formula; case; functional; remark; result
O-deficient orthorhombic Pca2_1 Hf0.5Zr0.5O2 with uncompensated vacancies on 1.56% of the O sites; (001) layer strained biaxially by -2%, random alloy modelled by a single Hf16Zr16O63 SQS, no domain walls, long axis as 1 and polarization direction as 3, fluorite taken as the nonpolar reference; PBEsol; not checked against measurements; "piezoelectric constant e33 -1.02 C/m2; piezoelectric constant e31 -0.82 C/m2; piezoelectric constant e32 -1.61 C/m2; piezoelectric constant e15 -0.03 C/m2; piezoelectric constant e24 0.86 C/m2"
wurtzite Al0.75Sc0.25N with Ca on 8.33% of the cation sites and Hf on 8.33% of the cation sites; stress-free, one quasi-random Al28Sc12Hf4Ca4N48 cell, single domain; LDA; not checked against measurements; "piezoelectric constant e33 3.04 C/m2; piezoelectric constant e31 -0.83 C/m2; piezoelectric constant e15 -0.27 C/m2; effective piezoelectric stress coefficient e31,f of a clamped film -3.35 C/m2"
Y–Sc co-doped polar o-phase HfO2 (Pca2_1) with Y on 3.12% and Sc on 3.12% of cation sites, compensated by vacancies on 1.56% of O sites; 0 GPa, Hf30YScO63 quasirandom supercell, single configuration, single domain, 1-axis on the long axis, 3-axis on the polarization vector as defined from cubic fluorite; PBEsol; not checked against measurements; "piezoelectric constant e33 -1.21 C/m2; piezoelectric constant e31 -1.34 C/m2; piezoelectric constant e32 -1.26 C/m2; piezoelectric constant e15 -0.19 C/m2; piezoelectric constant e24 0.66 C/m2"
HfO2 (Pca2₁); (111) film, equibiaxial strain +1%, single domain, long axis labelled 1, polarization axis labelled 3 with its sense taken from the fluorite parent; r²SCAN; not checked against measurements; "piezoelectric constant e33 -1.27 C/m2; piezoelectric constant e31 -2.24 C/m2; piezoelectric constant e32 -1.53 C/m2; piezoelectric constant e15 -0.39 C/m2; piezoelectric constant e24 0.61 C/m2"
Sr and Ge co-doped wurtzite AlN (8.33% and 8.33% of cation sites, respectively); zero stress, single Al40Sr4Ge4N48 SQS, monodomain state; r2SCAN+rVV10; not checked against measurements; "piezoelectric constant e33 1.32 C/m2; piezoelectric constant e31 -0.44 C/m2; piezoelectric constant e15 -0.40 C/m2; effective piezoelectric stress coefficient e31,f of a clamped film -0.86 C/m2"
HfO2 doped with 6.25% Mo (cation-site basis) in the polar orthorhombic Pca2_1 phase, with 3.12% cation vacancies (cation-site basis) as charge compensation; 0 GPa, Hf29Mo2O64 quasirandom supercell, single configuration, single domain, 1-axis on the long axis, 3-axis on the polarization vector as defined from cubic fluorite; r2SCAN+rVV10; not checked against measurements; "piezoelectric constant e33 -1.65 C/m2; piezoelectric constant e31 -2.44 C/m2; piezoelectric constant e32 -1.75 C/m2; piezoelectric constant e15 -0.33 C/m2; piezoelectric constant e24 0.53 C/m2"
Gd–Ti co-doped polar o-phase ZrO2 (Pca2_1) with Gd on 12.5% and Ti on 6.25% of cation sites, compensated by vacancies on 3.12% of O sites; 0 GPa, Zr26Gd4Ti2O62 quasirandom supercell, single configuration, single domain, 1-axis on the long axis, 3-axis on the polarization vector as defined from cubic fluorite; LDA; "not checked against measurements; the polar phase is strongly distorted"; "piezoelectric constant e33 -0.65 C/m2; piezoelectric constant e31 -0.06 C/m2; piezoelectric constant e32 -0.44 C/m2; piezoelectric constant e15 0.14 C/m2; piezoelectric constant e24 0.85 C/m2"
ZrO2 (Pca2₁); (011) film, equibiaxial strain -2%, single domain, long axis labelled 1, polarization axis labelled 3 with its sense taken from the fluorite parent; PBEsol; not checked against measurements; "piezoelectric constant e33 -1.72 C/m2; piezoelectric constant e31 -0.95 C/m2; piezoelectric constant e32 -1.62 C/m2; piezoelectric constant e15 -0.08 C/m2; piezoelectric constant e24 0.91 C/m2"